First-principles data

When the W_Hf-Lu_Hf complex in m-HfO2 (charge -1, spin 1, about C1 symmetry, nucleus: Hf with 7 O at 2.04 to 2.24 Å, 3.41 Å from the atom with the most spin) is calculated with PBEsol on HSE06 geometries (remark: hardly checked against measurements for such a metal; the isotropic part lacks core polarization), the isotropic component of the ¹⁷⁷Hf hyperfine tensor is 9.78 MHz and the ¹⁷⁷Hf anisotropic hyperfine parameter b (A∥ = a + 2b) is 0.29 MHz.
When one impact of a neutral 25 eV Ar atom on amorphous Al2O3 with no surface termination (incidence 0° from the normal, target 0.1 Å from the outermost atom, O, straight path 0.10 Å from O at the top and 1.49 Å from Al located 0.5 Å below the top, T_slab = 0 K) is calculated with r2SCAN+rVV10 on r2SCAN geometries (remark: not checked against measurements; one trajectory, not a mean; a learned potential made the glass), the energy of the relaxed post-impact slab and all outgoing species at rest, relative to the initial slab plus the isolated projectile is 0.62 eV.